{"formula": "Rh(CH2CHCH2)(CO)2* → Rh(CH2CHCH)(CO)2* + H* on Rh(211) precovered with 7.5 O/nm²", "case": "1.07 nm² cell", "xc": "RPBE//rev-vdW-DF2", "remark": "the layer rearranges into a higher form than its reference, and a lower one may exist", "activation energy (Ea) relative to the adsorbed reactant state [eV]": 0.65, "saddle-point energy with respect to the gaseous reactant [eV]": 0.45}